Crystal	System	Method	Remark	Length of the Al-C bond before it breaks [Å]
otherwise clean GaAs(001)-β2(2×4) surface	reaction Al(CH3)2* → AlCH3* + CH3(g) (desorption of a radical) at a surface As atom at the trench's edge, periodic surface cell, 2.55 nm²	r2SCAN+rVV10	the surface rearranged as it relaxed	1.95